crystal & symmetry & functional & surface energy σ [J m-2] \\
\hline
(1 1 1) Pd₃LaS₄ surface & Pm-3n & r2SCAN & 0.90 \\